First-principles data

With MACE-MPA-0 (machine-learned potential), we obtain for Zr2BiNaO6 in C2/m, monoclinic a mean atomic volume of 17.8 Å³/atom.
Calculations on the (11-20) facet of MgBC in P-6m2, hexagonal (d_slab = 7.1 Å) with PBEsol yield a mean NN distance of 1.860 Å, a film thickness (nucleus to nucleus) of 6.856 Å and a shortest nearest-neighbor distance of 1.535 Å.
Calculations on Ta2HfGe2Si4 in C222, orthorhombic with PET-OMat-S (machine-learned potential) yield a mean atomic volume of 15.7 Å³/atom.
With PBEsol, we obtain for the (0 0 1) facet of Pt2Mo in Immm, orthorhombic (d_slab = 8.3 Å) a surface formation energy of 2.66 J/m2.
Calculations on an aluminum-for-silicon substitution (Al_Si) (site 2 of 2) in Ge3Si3N8 in C2, monoclinic (1 in every 6 substituted) with WC yield a computed maximum bandgap in the neighbourhood of the Fermi energy of 2.400 eV and a computed occupied-unoccupied gap of 0.000 eV.
With HSE06@PBE, we obtain for the (001) surface of rock-salt BaS in Fm-3m (19.3 Å film) an electron affinity of 1.92 eV. When BaS (cubic, Fm-3m) is measured, the electron affinity is 0.84 eV (800 K).
Calculations on a zinc-for-copper substitution (Zn_Cu) in ErCu2Y in Fm-3m, cubic (1 in every 16 substituted) with PBEsol (remark: doubtful: the cells may be in different spin or electronic states, so their differences needn't come from the stated change) yield a D(E) averaged from about 0.4 eV below to about 0.4 eV above EF of 1.607 states/eV per atom and a cell spin magnetic moment of 0.061 μB.
With revPBE+D3(BJ), we obtain for a 2D sheet of SnSSe in P3m1, trigonal (thickness 1 layer) (remark: doubtful) an electron affinity of 5.22 eV.